Simulation summary

Crystal & System & Functional & Remark & Result \\
\hline
O vacancy near the interface of SiO$_{2}$ deposited on the polar faces of Al$_{0.25}$Ga$_{0.75}$N & 3.6 Å into the amorphous SiO2 from interface 1, the metal face, (0001), of Al0.25Ga0.75N against SiO2, at a site bonded to 2 Si, Fermi level at the VBM of Al0.25Ga0.75N, against O2 molecules & HISS & one site in one model; not checked against measurements & formation energy of the +2 charge state -0.23 eV; formation energy of the +1 charge state 2.76 eV; formation energy of the 0 charge state 6.63 eV \\
Ti(CH3NCH2)(N(CH3)2)Cl2 adsorbed on Si/Ti-terminated Ti5Si3(0001) & - & rev-vdW-DF2 & this method missed its lab check; the program warned about an electronic state; some starts fell apart, so it may be short-lived & E$_{f}$ [Ti(s)/CH$_{4}$(g)/NH$_{3}$(g)/HCl(g)/H$_{2}$(g) references] -3.24 eV \\
interstitially incorporated C close to where the SiO$_{2}$ film meets the 4H-SiC(1$\bar{1}$00) substrate & 1.2 Å into the amorphous SiO2 from interface 2, bonded to 1 C + 3 Si at charge +2, bonded to 4 Si at charge -2, Fermi level at the VBM of 4H-SiC, against graphite & HSE06 hybrid DFT & one site in one model; includes a wider rearrangement of the stack; its rebonding leaves an atom further out short of a bond; the defect moves or rebonds away from this site; its depth differs with its charge; not checked against measurements & formation energy of the +2 charge state 1.22 eV \\
CNH$_{2}$ adsorbed on Al/Cu-terminated θ-CuAl$_{2}$ (101) slab & - & RPBE//rev-vdW-DF2 & the same calculation in rev-vdW-DF2 missed its lab check & formation energy taking CH$_{4}$(g), NH$_{3}$(g) and H$_{2}$(g) as reference states 2.89 eV \\